DFT results

Within r2SCAN on HSE06 geometries, a substitutional Al impurity at the Ga site next to a substitutional Ca impurity at the Ga site in GaN (charge +1, spin 1, about C1 symmetry, nucleus: Ga with 4 N at 1.91 to 1.98 Å, 4.07 Å from the atom with the most spin) (remark: the isotropic part lacks core polarization; in a test radical the isotropic part was over 25% off the all-electron value) is found to have an A_iso(⁶⁹Ga) of -43.0 MHz and a ⁶⁹Ga anisotropic hyperfine parameter b (A∥ = a + 2b) of 0.72 MHz.